First-principles data

Formula	Symmetry	Method	Remark	Result
Hf14ZrReO32	P1	DFT-r2SCAN	the magnetic order is undecided	maximum local magnetic moment 0.49 μB; μ0M 0.02 T; E(lowest non-FM order) − E(FM) 0.0 meV per magnetic atom
Mn3Co8Si5	Pm-3m	DFT-r2SCAN	-	maximum local magnetic moment 3.19 μB; μ0M 1.15 T; spin polarization ratio at the Fermi energy (absolute value) 100 %; E(lowest non-FM order) − E(FM) 90 meV per magnetic atom
Na2MnGeO4	Pc	r2SCAN+U	-	maximum local magnetic moment 4.04 μB; μ0M 0.00 T; E(lowest non-FM order) − E(FM) -1 meV per magnetic atom
1T-Gd2CCl2	-	r2SCAN+rVV10	the magnetic order is undecided	maximum local magnetic moment 6.96 μB; μ0M 0.00 T; E(lowest non-FM order) − E(FM) 0.0 meV per magnetic atom
Ti3PdZn2	P4mm	DFT-r2SCAN	the magnetic order is undecided	maximum local magnetic moment 0.17 μB; μ0M 0.03 T; spin polarization ratio at the Fermi energy (absolute value) 4 %; E(lowest non-FM order) − E(FM) 0.0 meV per magnetic atom
V3Mn2Ru	P4/mmm	DFT-r2SCAN	-	maximum local magnetic moment 2.79 μB; μ0M 0.01 T; spin polarization ratio at the Fermi energy (absolute value) 5 %
BaMnTeO6	P312	DFT-r2SCAN	-	maximum local magnetic moment 2.51 μB; μ0M 0.00 T; E(lowest non-FM order) − E(FM) -3 meV per magnetic atom
Ba4BiFeO8	Cmmm	DFT-r2SCAN	-	maximum local magnetic moment 3.74 μB; μ0M 0.00 T; E(lowest non-FM order) − E(FM) -91 meV per magnetic atom
Ti2F	R-3m	DFT-r2SCAN	the magnetic order is undecided	maximum local magnetic moment 0.37 μB; μ0M 0.00 T; spin polarization ratio at the Fermi energy (absolute value) 0.00 %; E(lowest non-FM order) − E(FM) -1 meV per magnetic atom
Fe4Ir	I4/m	DFT-r2SCAN	-	maximum local magnetic moment 2.94 μB; μ0M 2.25 T; spin polarization ratio at the Fermi energy (absolute value) 19 %; E(lowest non-FM order) − E(FM) 112 meV per magnetic atom
Sm2Mn2Fe15	R-3m	DFT-r2SCAN	4f moments left out	maximum local magnetic moment 3.55 μB; μ0M 1.94 T; spin polarization ratio at the Fermi energy (absolute value) 66 %; E(lowest non-FM order) − E(FM) 46 meV per magnetic atom
Cr(BF4)F	C2/c	DFT-r2SCAN	the magnetic order is undecided	maximum local magnetic moment 3.08 μB; μ0M 0.49 T; E(lowest non-FM order) − E(FM) 1 meV per magnetic atom
La2AlGe	Amm2	DFT-r2SCAN	the magnetic order is undecided	maximum local magnetic moment 0.18 μB; μ0M 0.11 T; spin polarization ratio at the Fermi energy (absolute value) 39 %; E(lowest non-FM order) − E(FM) 1 meV per magnetic atom
Sc3AlC2	P63/mmc	DFT-r2SCAN	the magnetic order is undecided	maximum local magnetic moment 0.19 μB; μ0M 0.12 T; spin polarization ratio at the Fermi energy (absolute value) 67 %; E(lowest non-FM order) − E(FM) 3 meV per magnetic atom
Mn3Ga9Ge	P63/mmc	DFT-r2SCAN	-	maximum local magnetic moment 3.03 μB; μ0M 0.00 T; spin polarization ratio at the Fermi energy (absolute value) 0.00 %; E(lowest non-FM order) − E(FM) -72 meV per magnetic atom
Ce2Ni4AlSi3	P-4m2	DFT-r2SCAN	-	maximum local magnetic moment 0.45 μB; μ0M 0.00 T; spin polarization ratio at the Fermi energy (absolute value) 0.00 %; E(lowest non-FM order) − E(FM) -4 meV per magnetic atom
Mg2Co3Si	P63/mmc	DFT-r2SCAN	-	maximum local magnetic moment 1.67 μB; μ0M 0.02 T; spin polarization ratio at the Fermi energy (absolute value) 28 %; E(lowest non-FM order) − E(FM) -19 meV per magnetic atom
Ta4Co5	I4/mmm	DFT-r2SCAN	-	maximum local magnetic moment 1.30 μB; μ0M 0.40 T; spin polarization ratio at the Fermi energy (absolute value) 25 %; E(lowest non-FM order) − E(FM) 8 meV per magnetic atom
Ti5S8	C2/m	DFT-r2SCAN	the magnetic order is undecided	maximum local magnetic moment 0.20 μB; μ0M 0.00 T; spin polarization ratio at the Fermi energy (absolute value) 0.00 %; E(lowest non-FM order) − E(FM) -2 meV per magnetic atom
Li2NiSnO4	P2/m	DFT-HSE06	-	maximum local magnetic moment 1.70 μB; μ0M 0.00 T; E(lowest non-FM order) − E(FM) -3 meV per magnetic atom
La6Fe9Al5	I4/mcm	DFT-r2SCAN	the magnetic order is undecided	maximum local magnetic moment 2.77 μB; μ0M 0.62 T; spin polarization ratio at the Fermi energy (absolute value) 27 %; E(lowest non-FM order) − E(FM) 2 meV per magnetic atom
Fe2Co3	I4/mmm	DFT-r2SCAN	-	maximum local magnetic moment 3.03 μB; μ0M 2.34 T; spin polarization ratio at the Fermi energy (absolute value) 38 %; E(lowest non-FM order) − E(FM) 137 meV per magnetic atom
CsGdHgTe3	Cmcm	r2SCAN+rVV10	-	maximum local magnetic moment 7.02 μB; μ0M 0.00 T; E(lowest non-FM order) − E(FM) -1 meV per magnetic atom
Sr7CrTi6Ir2O24	Cm	DFT-HSE06	the magnetic order is undecided	maximum local magnetic moment 2.39 μB; μ0M 0.05 T; E(lowest non-FM order) − E(FM) -2 meV per magnetic atom